DFT results

Formula; System; Theory; Result
bare Al(111); reaction SiCl4 → SiCl3* + Cl* (dissociative adsorption), 1.10 nm² cell; r²SCAN+rVV10; "Si-Cl distance at the transition state (a bond that the reaction breaks) 2.20 Å; lower bound on the transition state's imaginary frequency 171 cm-1"
(101) face of α-cristobalite SiO₂ carrying 4.9 OCH₃ per nm²; etch step (*O)3Si(OCH3) + HCl(g) → (*O)3SiCl + CH3OH(g) (HCl replacing OCH3), 1.63 nm² cell; r²SCAN+rVV10; "Si-Cl distance at the transition state (a bond that the reaction forms) 2.30 Å; O-H distance at the transition state (a bond that the reaction forms) 0.98 Å; Cl-H distance at the transition state (a bond that the reaction breaks) 2.36 Å; Si-O distance at the transition state (a bond that the reaction breaks) 1.90 Å"